DFT results

crystal & case & method & remark & Xe 3d5/2 chemical shift referenced to the xenon atom bonded to 2 F in the free XeF$_{2}$ molecule [eV] \\
\hline
Si$_{0.5}$Ge$_{0.5}$(100) with Si–OH and Ge–H on every dimer, alternating sides along the dimer row & Xe atom (no bond to the surface) of reacted XeF2 (split into Xe (with no bond to the surface), F (on Ge) and F (on Si)), surface coverage 0.82 nm⁻² & HSE06 ΔSCF on r²SCAN+rVV10 geometries & not checked against measurements; one random arrangement of the alloy; other products may be lower & -4.49 \\